- InGa3S2Te4 (P1): r²SCAN (remark: doubtful: two programs disagree under PBEsol) average Ga nearest-neighbor distance 2.229 Å
- GaIn3S2Te4 (P1, triclinic): r²SCAN (remark: doubtful: two programs disagree under PBEsol) average Ga nearest-neighbor distance 2.222 Å